Crystal, Functional, Remark, Result
single Cr adatom on monolayer WSe2, transition-state theory on HSE06//r²SCAN+rVV10 with r²SCAN+rVV10's prefactor, "the same calculation in r2SCAN+rVV10 missed its lab check on barriers; only a scale, as the barrier is under 3 kT", rate per path of hopping in the easiest direction (25 °C) 3.8e+11 s⁻¹; rate per path of hopping in the easiest direction (100 °C) 6e+11 s⁻¹; rate per path of hopping in the easiest direction (250 °C) 1e+12 s⁻¹; rate per path of hopping in the easiest direction (400 °C) 1.3e+12 s⁻¹
a single Ni adatom on Mo(100), transition-state theory on PBEsol, the same calculation in r2SCAN+rVV10 missed its lab check on barriers, rate per path of hopping in the easiest direction (25 °C) 1.8e-06 s⁻¹; rate per path of hopping in the easiest direction (100 °C) 0.0087 s⁻¹; rate per path of hopping in the easiest direction (250 °C) 140 s⁻¹; rate per path of hopping in the easiest direction (400 °C) 29000 s⁻¹
one Co atom coadsorbed with 0.25 monolayer of S on Cu(100), transition-state theory on PBEsol with r²SCAN+rVV10's prefactor, not checked against measurements; the added element's arrangement is assumed, rate per path of hopping in the easiest direction (25 °C) 3e-10 s⁻¹; rate per path of hopping in the easiest direction (100 °C) 9.1e-06 s⁻¹; rate per path of hopping in the easiest direction (250 °C) 1.2 s⁻¹; rate per path of hopping in the easiest direction (400 °C) 800 s⁻¹
P monomer on Ru(10-10), transition-state theory on PBEsol, the same calculation in r2SCAN+rVV10 missed its lab check on barriers, rate per path of hopping in the easiest direction (25 °C) 17 s⁻¹; rate per path of hopping in the easiest direction (100 °C) 3400 s⁻¹; rate per path of hopping in the easiest direction (250 °C) 1.5e+06 s⁻¹; rate per path of hopping in the easiest direction (400 °C) 4.2e+07 s⁻¹
Ge monomer on Rh(111), transition-state theory on r²SCAN+rVV10 with PBEsol's prefactor, this method missed its lab check on barriers; the slab's magnetism may be an artefact, rate per path of hopping in the easiest direction (25 °C) 3.4e+08 s⁻¹; rate per path of hopping in the easiest direction (100 °C) 2e+09 s⁻¹; rate per path of hopping in the easiest direction (250 °C) 1.6e+10 s⁻¹; rate per path of hopping in the easiest direction (400 °C) 4.9e+10 s⁻¹
a single O adatom on bare TaC(100), transition-state theory on rev-vdW-DF2 with r²SCAN+rVV10's prefactor, the same calculation in r2SCAN+rVV10 missed its lab check on barriers, rate per path of hopping in the easiest direction (25 °C) 6.6e-08 s⁻¹; rate per path of hopping in the easiest direction (100 °C) 0.00064 s⁻¹; rate per path of hopping in the easiest direction (250 °C) 23 s⁻¹; rate per path of hopping in the easiest direction (400 °C) 7800 s⁻¹
individual B atom on an uncovered RuAl(110) substrate, transition-state theory on rev-vdW-DF2, the same calculation in r2SCAN+rVV10 missed its lab check on barriers, rate per path of hopping in the easiest direction (25 °C) 3.8e-16 s⁻¹; rate per path of hopping in the easiest direction (100 °C) 2e-10 s⁻¹; rate per path of hopping in the easiest direction (250 °C) 0.00067 s⁻¹; rate per path of hopping in the easiest direction (400 °C) 2.8 s⁻¹
Si monomer on Zr(0001), transition-state theory on RPBE with PBEsol's prefactor, "the same calculation in r2SCAN+rVV10 missed its lab check on barriers; the program warned about an electronic state; the slab's magnetism may be an artefact; only a scale, as the barrier is under 3 kT", rate per path of hopping in the easiest direction (250 °C) 5.7e+11 s⁻¹; rate per path of hopping in the easiest direction (400 °C) 9.7e+11 s⁻¹
Ge monomer on Pd(111), transition-state theory on RPBE with PBEsol's prefactor, the same calculation in r2SCAN+rVV10 missed its lab check on barriers; the slab's magnetism may be an artefact, rate per path of hopping in the easiest direction (25 °C) 1.3e+09 s⁻¹; rate per path of hopping in the easiest direction (100 °C) 6e+09 s⁻¹; rate per path of hopping in the easiest direction (250 °C) 3.5e+10 s⁻¹; rate per path of hopping in the easiest direction (400 °C) 9.3e+10 s⁻¹
a single Cu adatom on Au(111) under 1.5% of biaxial compression, transition-state theory on r²SCAN+rVV10, not checked against measurements, rate per path of hopping in the easiest direction (25 °C) 3.5e+10 s⁻¹; rate per path of hopping in the easiest direction (100 °C) 8.2e+10 s⁻¹
a single Zn adatom on Re(0001), transition-state theory on PBEsol with r²SCAN+rVV10's prefactor, "the same calculation in r2SCAN+rVV10 missed its lab check on barriers; only a scale, as the barrier is under 3 kT", rate per path of hopping in the easiest direction (250 °C) 1.1e+11 s⁻¹; rate per path of hopping in the easiest direction (400 °C) 2.1e+11 s⁻¹
single adsorbed iridium atom on (111)-oriented platinum strained 3% in biaxial tension, transition-state theory on PBEsol, not checked against measurements; functionals disagree on its spin, rate per path of hopping in the easiest direction (25 °C) 19 s⁻¹; rate per path of hopping in the easiest direction (100 °C) 3600 s⁻¹; rate per path of hopping in the easiest direction (250 °C) 1.4e+06 s⁻¹; rate per path of hopping in the easiest direction (400 °C) 3.7e+07 s⁻¹
"Pt/W(110) (single adatom, 3% biaxial compression)", transition-state theory on RPBE with r²SCAN+rVV10's prefactor, not checked against measurements, rate per path of hopping in the easiest direction (25 °C) 110 s⁻¹; rate per path of hopping in the easiest direction (100 °C) 11000 s⁻¹; rate per path of hopping in the easiest direction (250 °C) 2.1e+06 s⁻¹; rate per path of hopping in the easiest direction (400 °C) 3.9e+07 s⁻¹
one Co adatom on Co(0001) with substitutional Pt at x = 0.25 in the first atomic layer, transition-state theory on r²SCAN+rVV10 with RPBE's prefactor, not checked against measurements; the added element's arrangement is assumed, rate per path of hopping in the easiest direction (25 °C) 860000 s⁻¹; rate per path of hopping in the easiest direction (100 °C) 1.7e+07 s⁻¹; rate per path of hopping in the easiest direction (250 °C) 5e+08 s⁻¹; rate per path of hopping in the easiest direction (400 °C) 3.3e+09 s⁻¹
Au monomer on Os(0001), transition-state theory on PBEsol with r²SCAN+rVV10's prefactor, "the same calculation in r2SCAN+rVV10 missed its lab check on barriers; only a scale, as the barrier is under 3 kT", rate per path of hopping in the easiest direction (400 °C) 1e+11 s⁻¹
individual Re atom on an uncovered AlN(10-10) substrate, transition-state theory on PBEsol with r²SCAN+rVV10's prefactor, the same calculation in r2SCAN+rVV10 missed its lab check on barriers; assumes that the spin changes freely along the path; functionals disagree on its spin, rate per path of hopping in the easiest direction (25 °C) 120 s⁻¹; rate per path of hopping in the easiest direction (100 °C) 14000 s⁻¹; rate per path of hopping in the easiest direction (250 °C) 3.1e+06 s⁻¹; rate per path of hopping in the easiest direction (400 °C) 6.1e+07 s⁻¹
Mn monomer on Ag(110), transition-state theory on RPBE with r²SCAN+rVV10's prefactor, "the same calculation in r2SCAN+rVV10 missed its lab check on barriers; only a scale, as the barrier is under 3 kT", rate per path of hopping in the easiest direction (400 °C) 1.2e+11 s⁻¹
single tungsten adatom on Ta(110) whose surface layer is a quarter Zr, transition-state theory on r²SCAN+rVV10, not checked against measurements; the slab's magnetism may be an artefact; the added element's arrangement is assumed, rate per path of hopping in the easiest direction (25 °C) 1.5e-15 s⁻¹; rate per path of hopping in the easiest direction (100 °C) 4.7e-10 s⁻¹; rate per path of hopping in the easiest direction (250 °C) 0.00085 s⁻¹; rate per path of hopping in the easiest direction (400 °C) 2.5 s⁻¹
Ta monomer on Ni(100), transition-state theory on RPBE, the same calculation in r2SCAN+rVV10 missed its lab check on barriers, rate per path of hopping in the easiest direction (25 °C) 1.8e-06 s⁻¹; rate per path of hopping in the easiest direction (100 °C) 0.0078 s⁻¹; rate per path of hopping in the easiest direction (250 °C) 110 s⁻¹; rate per path of hopping in the easiest direction (400 °C) 22000 s⁻¹
Mg monomer on Ir(111), transition-state theory on PBEsol with r²SCAN+rVV10's prefactor, the same calculation in r2SCAN+rVV10 missed its lab check on barriers, rate per path of hopping in the easiest direction (25 °C) 3.2e+10 s⁻¹; rate per path of hopping in the easiest direction (100 °C) 8.1e+10 s⁻¹
a single Pd adatom on Nb(110), transition-state theory on PBEsol with r²SCAN+rVV10's prefactor, the same calculation in r2SCAN+rVV10 missed its lab check on barriers, rate per path of hopping in the easiest direction (25 °C) 25000 s⁻¹; rate per path of hopping in the easiest direction (100 °C) 910000 s⁻¹; rate per path of hopping in the easiest direction (250 °C) 5.5e+07 s⁻¹; rate per path of hopping in the easiest direction (400 °C) 5.3e+08 s⁻¹
Au on 1L 1T-HfS2 (one adsorbed atom), transition-state theory on r²SCAN+rVV10, "this method missed its lab check on barriers; may depend on the cell and k-mesh; only a scale, as the barrier is under 3 kT", rate per path of hopping in the easiest direction (400 °C) 2.5e+11 s⁻¹
single lead adatom on the chlorine-terminated (111) surface of silicon (one chlorine atom per top-layer atom), transition-state theory on r²SCAN+rVV10, this method missed its lab check on barriers; may depend on the cell and k-mesh, rate per path of hopping in the easiest direction (25 °C) 1.6e+07 s⁻¹; rate per path of hopping in the easiest direction (100 °C) 1.8e+08 s⁻¹; rate per path of hopping in the easiest direction (250 °C) 2.7e+09 s⁻¹; rate per path of hopping in the easiest direction (400 °C) 1.2e+10 s⁻¹
individual H atom on an uncovered InAs(110) substrate, transition-state theory on rev-vdW-DF2 with r²SCAN+rVV10's prefactor, the same calculation in r2SCAN+rVV10 missed its lab check on barriers, rate per path of hopping in the easiest direction (25 °C) 0.046 s⁻¹; rate per path of hopping in the easiest direction (100 °C) 38 s⁻¹; rate per path of hopping in the easiest direction (250 °C) 85000 s⁻¹; rate per path of hopping in the easiest direction (400 °C) 6.3e+06 s⁻¹